PBEsol run on tetragonal FePd3 (space group I4/mmm, #139), neutral iron-site vacancy, 32-atom cell finished: density of states within about 0.4 eV of the Fermi level = 1.000 states/eV per atom, spin polarisation near the Fermi level = -29.47 %, net spin moment of the cell = 28.96 μB, largest spin moment on one atom = 3.285 μB
r2SCAN run on Co5Pt3Ni6 (space group P3m1), Al substituting for Ni (site 5 of 6), 16.7% Al finished: lattice constant a = 2.616 Å, lattice constant c = 28.73 Å, mean distance from the doped site to its 12 nearest neighbours = 2.563 Å, change in volume per atom = 1.650 %